formula, symmetry, case, theory, remark, result
In3Ga5P7As, Cm, "Ge substituting for Ga (site 2 of 5), 1 in 10", DFT-PBEsol, doubtful: it relaxed to a cell whose proportions differ from the given one's by over 8%, net spin moment of the cell 0.220 μB; largest spin moment on one atom 0.031 μB
ordered Cd₀.₇₅Zn₀.₂₅S, Amm2, "neutral vacancy on the Cd sublattice (V_Cd) (site 1 of 2), simulation box of 32 atoms", AM05, doubtful, net spin moment of the cell 0.325 μB; largest spin moment on one atom 0.045 μB
HgZn7S7Te, Pm, "Ag substituting for Zn (site 7 of 7), 1 in 14", DFT-r2SCAN, doubtful, net spin moment of the cell 0.333 μB; largest spin moment on one atom 0.070 μB
gamma-Sr₂GeSe₄, -, "Bi on the Se site (Bi_Se) (3-fold site), sublattice concentration 1/16", vdW-DF2, -, net spin moment of the cell 1 μB; largest spin moment on one atom 0.589 μB
ZnTiF6, Fm-3m, "neutral Zn vacancy, 32-atom cell", DFT-PBEsol, -, net spin moment of the cell 2 μB; largest spin moment on one atom 0.185 μB
kesterite-type ZnAg₂GeSe₄, -, "As on the Se site (As_Se), sublattice concentration 1/16", DFT-r2SCAN, -, net spin moment of the cell 1 μB; largest spin moment on one atom 0.258 μB
Ca2LaTaO6, R-3, "Zr substituting for Ta, 1 in 7", DFT-PBEsol, -, net spin moment of the cell 0.989 μB; largest spin moment on one atom 0.066 μB
Sr3Fe3Si2NbO14, P321, "B substituting for Si, 1 in 6", r2SCAN+rVV10, not the ground state, net spin moment of the cell 44 μB; largest spin moment on one atom 3.866 μB
MoLa₂O₆, P2₁/c, "neutral vacancy on the Mo sublattice (V_Mo), simulation box of 36 atoms", DFT-r2SCAN, -, net spin moment of the cell 6 μB; largest spin moment on one atom 1.000 μB
Cu2CdGeSe3Te, Cm, "Bi substituting for Te, 1 in 4", DFT (LDA), doubtful, net spin moment of the cell 0.425 μB; largest spin moment on one atom 0.155 μB
ordered Ga₀.₂₅Al₀.₇₅P₀.₂₅As₀.₇₅, P3m1, "neutral vacancy on the Al sublattice (V_Al) (next to 4 As), simulation box of 32 atoms", r2SCAN+D4, "doubtful: the moment doesn't fit the electron count, so bands are partly filled on this k-mesh", net spin moment of the cell 1.111 μB; largest spin moment on one atom 0.267 μB
A15 AlV₃, -, "Ir on the Al site (Ir_Al), sublattice concentration 1/8", DFT-HSE06, doubtful, net spin moment of the cell 13 μB
ZrLa₂SrO₆, R3, "N on the O site (N_O) (next to 1 Zr), 4.17% N-doped", DFT-PBEsol, -, net spin moment of the cell 1 μB; largest spin moment on one atom 0.640 μB
Rb2FeI4, P21, "Cl substituting for I (site 1 of 4), 1 in 16", vdW-DF-cx, -, net spin moment of the cell 16 μB; largest spin moment on one atom 3.470 μB
Cd4Zn4SSe7, P3m1, "neutral F interstitial, 48-atom cell", DFT-r2SCAN, doubtful, net spin moment of the cell 0.219 μB; largest spin moment on one atom 0.044 μB
Al₁₀Ge₂O₁₉, Cmc2₁, "P on the O site (P_O) (site 15 of 15), sublattice concentration 1/38", DFT-r2SCAN, doubtful: two programs disagree under PBEsol, net spin moment of the cell 1 μB